DFT results

Sr3Sn2GeF18 [R32] was studied in HSE06 hybrid DFT, where its mixing energy relative to SrSnF₆ and SrGeF₆ in the P312 structure equals 2.564 meV/atom.